DFT results

PBEsol predicts that Sb_Si in cubic antiperovskite Ca3SiO (1/7 substitution) has a theoretical energy gap between occupied and unoccupied states of 0.000 eV. r2SCAN predicts that Ge_Ga (site 2 of 2) in ordered In0.6Ga0.4As0.8Sb0.2 (R3m, rhombohedral) (1/8 substitution) (remark: doubtful: the moment doesn't fit the electron count, so bands are partly filled on this k-mesh) has a theoretical energy gap between occupied and unoccupied states of 0.000 eV. HSE06+D3(BJ) gives Bi_Hf in hafnium platinum sulfide HfPt2S6 (R-3, rhombohedral) (1/4 substitution) a theoretical energy gap between occupied and unoccupied states of 0.478 eV and a largest local spin magnetic moment μ_spin of 0.110 Bohr magnetons. r2SCAN gives In substituting for Zn in CdZnSn2As4 (I-4) (1 in 5) a theoretical energy gap between occupied and unoccupied states of 0.000 eV. r2SCAN gives Si_Ge in GeBiTe3 (P-1, triclinic) (1/6 substitution) a theoretical energy gap between occupied and unoccupied states of 0.000 eV. LDA gives neutral Va_Ga (site 2 of 2) in cadmium gallium oxide CdGa4O7 (C2/c, monoclinic) (supercell size: 24 atoms) a theoretical energy gap between occupied and unoccupied states of 0.000 eV. SCAN gives a neutral Si vacancy (site 6 of 6) in SnSi6 (C2/m) (42-atom cell) a theoretical energy gap between occupied and unoccupied states of 0.000 eV. SCAN+rVV10 gives neutral Ti_Mn in MnB2TiO6 (R-3, rhombohedral) (supercell size: 40 atoms) (remark: doubtful: the run may have ended in a false, metastable or unconverged electronic or spin state) a theoretical energy gap between occupied and unoccupied states of 0.000 eV. PBEsol predicts that ordered Sn0.25Si0.25Ge0.5 (P3m1, trigonal) has a theoretical energy gap between occupied and unoccupied states of 0.000 eV. r2SCAN predicts that Pb_Ru in RuAl2 intermetallic (I4/mmm, tetragonal) (1/16 substitution) has a theoretical energy gap between occupied and unoccupied states of 0.000 eV. r2SCAN gives In substituting for Si (site 4 of 9) in Ge5Si9C2 (Pm) (1 in 18) a theoretical energy gap between occupied and unoccupied states of 0.000 eV. PBEsol gives Fe_Zn in barium zinc oxide Ba2ZnO3 (C2/c, monoclinic) (1/4 substitution) a theoretical energy gap between occupied and unoccupied states of 0.340 eV. vdW-DF predicts that Al substituting for Sn in Sr2CaSnTe4 (P2/m) (1 in 4) has a theoretical energy gap between occupied and unoccupied states of 0.068 eV. rVV10 gives a neutral Se vacancy (next to 2 Mn and 2 V) in VMn2Se3 (Pm) (24-atom cell) a theoretical energy gap between occupied and unoccupied states of 0.000 eV. PBEsol gives a neutral Cu interstitial in Ge7C (Imm2) (32-atom cell) a theoretical energy gap between occupied and unoccupied states of 0.000 eV. PBEsol gives the chromium manganese oxide CrMnO4 (Cmcm, orthorhombic) (remark: not the ground state; doubtful: the moment doesn't fit the electron count, so bands are partly filled on this k-mesh) a theoretical energy gap between occupied and unoccupied states of 0.000 eV.